Computed values

Task: estimate the r2SCAN+rVV10 result for one F atom on free-standing monolayer h-BN with a single N vacancy (the relaxed defect's two sides differ, and one is called the upper, where it lands from above).
Answer: z − z_mid (height above the sheet's mid-plane) 1.69 Å, Bader charge q on the F atom -0.86 e, magnetic moment in the PAW sphere of F 0.00 μ_B, minimum guest-to-sheet fluorine–boron distance r_min 1.36 Å, max. atomic displacement (sheet) 0.88 Å and total m_spin 0.00 μ_B